Computed values

| crystal | space group | system | functional | remark | result | expt. |
|---|---|---|---|---|---|---|
| ordered Hf$_{0.5}$Ti$_{0.5}$Si$_{0.5}$Ge$_{0.5}$O$_4$ | No. 44 | - | r2SCAN | - | hole effective mass (harmonic mean over directions) 1.658 mₑ | - |
| Rb$_2$TeN$_2$ | No. 15 | neutral Rb vacancy (VRb), 30 atoms per supercell, pure elements as reference | PET-OMat-S (machine-learned potential) | - | energy of formation 1.88 eV | - |
| AuPd$_3$Cr(1 1 0) surface | No. 15 | 8.6 Å slab | PBEsol | not the ground state | work function φ 4.93 eV | - |
| ZrS | I41md | W substituting for Zr, 1 in 18 | MACE-MPA-0 (machine-learned potential) | - | ΔE$_{sub}$ 3.41 eV | - |
| Zn$_5$Sc$_4$Ca(1 0 1) surface | No. 123 | 6.6 Å slab | PBEsol | - | surface energy γ 1.50 J m⁻² | - |
| HgTeCl | No. 2 | sheet, 2-layer stack | mBEEF | - | calculated E$_g$ (direct) 1.181 eV | - |
| AlCu$_2$Mn Heusler alloy | - | Si on the Al site (SiAl), x_Si = 25% | LDA (VWN) | - | total magnetic moment per cell 13.75 μ_B; largest local spin magnetic moment μ$_{spin}$ 3.286 μ_B | - |
| WSiC$_2$ | No. 160 | neutral C vacancy (VC) (4-fold site), periodic cell with 28 atoms | r2SCAN | - | density of states within about 0.4 eV of the Fermi energy 0.372 states/eV per atom | - |
| Ga$_3$In$_4$P$_3$As$_4$ | No. 8 | neutral P-on-Ga antisite (PGa) (site 1 of 3), 42 atoms per supercell, pure elements as reference | N12 | doubtful: it includes the strain energy of another functional's geometry | energy of formation 2.43 eV | - |
| MgCuAs | P3m1 | (11-20) surface, 4.1 Å film | HSE06 | - | calculated band gap E$_g$ 1.31 eV | - |
| In$_3$RhIr$_2$Mg$_3$ | No. 189 | - | PBEsol | - | density of states within about 0.4 eV of the Fermi energy 0.412 states/eV per atom | - |
| PbSr$_4$Se$_5$(1 0 0) surface | No. 87 | 4.9 Å slab | HISS+SOC | - | calculated E$_g$ (direct) 1.124 eV | - |
| MoTa$_2$S$_5$Se | No. 8 | - | HSE06+D3(BJ) | - | density of states within about 0.2 eV of the Fermi energy 0.467 states/eV per atom | - |
| RhRu$_4$Ti$_5$ | No. 123 | - | PBEsol | - | density of states within about 0.2 eV of the Fermi energy 0.400 states/eV per atom | - |
| pyrite PdN$_2$(1 1 0) surface | No. 205 | 5.1 Å slab | HSE06 | - | calculated band gap E$_g$ 0.00 eV | - |
| ordered Ta$_{0.5}$Nb$_{2.5}$Se$_{12}$I | No. 66 | - | r2SCAN | doubtful: the cell and its end members may not have kept one structure | Nb$_3$Se$_{12}$I–Ta$_3$Se$_{12}$I mixing energy (P4/mnc endmembers as reference) -3.683 meV atom⁻¹ | - |
| Cs2Tl3Cl5 | C2/m | - | optB88-vdW | - | calculated band gap E$_g$ 3.00 eV | - |
| Ga$_2$Au$_2$Y(1 0 0) surface | No. 129 | 10.6 Å slab | r2SCAN | - | work function φ 4.46 eV | - |
| MoTi$_2$(0 0 1) surface | No. 139 | 9.4 Å slab | HSE06 | - | density of states within about 0.2 eV of the Fermi energy 1.085 states/eV per atom | - |
| NaLi3PtO4 | Cm | - | PBEsol | - | formation energy per atom -1.37 eV/atom | - |
| PbBaCl$_4$(1 0 1) surface | No. 123 | 16.3 Å slab | HSE06 | - | E$_{vac}$ − E$_{CBM}$ 3.44 eV | - |
| Ag$_7$Au$_2$ | No. 189 | - | optB88-vdW | - | density of states within about 0.4 eV of the Fermi energy 0.268 states/eV per atom | - |
| ZrPS | C2/m | Br substituting for S, 1 in 10 | HSE06 | doubtful: it includes the strain energy of another functional's geometry | ΔE$_{sub}$ 0.30 eV | - |
| Mo$_3$Zn$_2$O$_8$ | No. 186 | Cr on the Zn site (CrZn) (4-fold site), 1 in every 4 substituted | HSE06 | doubtful: it includes the strain energy of another functional's geometry | ΔE$_{sub}$ 0.44 eV | - |
| Ru$_3$ZrC | No. 221 | Ti on the Zr site (TiZr), 1 in every 8 substituted | OFR2 | - | density of states within about 0.4 eV of the Fermi energy 0.338 states/eV per atom | - |
| NiSeO$_3$ | No. 62 | - | optPBE-vdW | not the ground state | largest local spin magnetic moment μ$_{spin}$ 1.590 μ_B | ordered moment = 2.11 μB (perovskite, for Ni, 2.3 K, neutron powder diffraction) |
| ScGeTaO6 | P42nm | - | SevenNet-0 (machine-learned potential) | - | lowest zone-center optical phonon frequency (negative if imaginary) 77.94 cm^-1 | - |
| Sc5Ru4Rh | P4/mmm | (101) surface, 9.3 Å film | PBEsol | - | surface energy γ 2.43 J m⁻² | - |
| Zn$_2$CdS$_3$ | No. 186 | Mg on the Zn site (MgZn) (site 2 of 2), 1 in every 16 substituted | r2SCAN | - | lattice constant a 3.917 Å; unit-cell parameter c 19.46 Å; mean dopant–neighbour distance over the 4 closest atoms 2.442 Å; per-atom volume change ΔV/V$_0$ 0.645 % | - |
| Mo$_3$S$_5$Te | - | sheet | HSE06 | - | calculated largest spacing between adjacent energy levels near the Fermi level 2.124 eV; calculated ε(lowest unoccupied) − ε(highest occupied) 2.124 eV | - |
| NiFe$_2$Mn | No. 187 | - | N12 | - | density of states within about 0.4 eV of the Fermi energy 1.767 states/eV per atom; spin polarisation near the Fermi level -15.84 %; largest local spin magnetic moment μ$_{spin}$ 2.454 μ_B | - |
| Ni$_3$Ti$_5$ | No. 123 | - | LDA | doubtful: it includes the strain energy of another functional's geometry | formation energy per atom -0.30 eV/atom | - |